Cu on Zn's site next to a vacancy of Zn in wurtzite ZnO in P63mc (charge 0, spin 3/2, about C1 symmetry, nucleus: Cu with 4 O at 1.82 to 1.94 Å, part of the defect and with the most spin) was studied in DD-PBE0 on HSE06 geometries (remark: not checked against measurements; sensitive to the k-mesh; rough, as it's sensitive to the k-mesh), where its CQ(⁶³Cu) equals 64.1 MHz.